| Crystal | Space group | Case | Method | Remark | Result |
|---|---|---|---|---|---|
| CoMn | Pm3̄m | under biaxial strain of +3.6% in the (110) plane | hybrid DFT (HSE06) | doubtful | lowest optical phonon at the zone centre (negative if imaginary) 198.9 cm⁻¹ |
| pyrite-type stannic oxide | Pa3̄ | - | DFT (r2SCAN) | - | lowest optical phonon at the zone centre (negative if imaginary) 109.9 cm⁻¹ |
| HfSc₂CaO₆ | R3̄ | - | DFT (r2SCAN) | - | lowest optical phonon at the zone centre (negative if imaginary) 122.5 cm⁻¹; mean electronic relative permittivity 3.630; long-wavelength refractive index (mean over directions) 1.905; birefringence (extraordinary less ordinary index) -0.276 |
| CuCoWTi | Pmmm | under uniaxial strain of +1% in the [001] direction | DFT-PBEsol | - | lowest optical phonon at the zone centre (negative if imaginary) 134.9 cm⁻¹ |